DFT results

crystal, system, functional, remark, initial-state O 1s binding-energy shift (relative to its element's mean in the defect-free film) [eV], initial-state O 1s binding-energy shift (relative to the same atom without the defect) [eV]
amorphous InGaZnO4, "O atom (bonded to 1 Ga and 2 Zn; 2.96 Å from the defect) at an O vacancy holding one H (charge -1; as H on metal; the missing O was bonded to 3 In and 1 Zn; nearest metals Zn at 1.6 Å, In at 1.9 Å, In at 2.4 Å, In at 2.4 Å and Ga at 3.5 Å)", r2SCAN meta-GGA, "not checked against measurements; a learned potential made the glass; metals trap two of the electrons, and in HSE06 such forms are almost never as stable as charge +1; without the cell's charged background, about 0.2 eV higher per unit of positive charge; with the core hole its sign may differ", 0.17, -0.20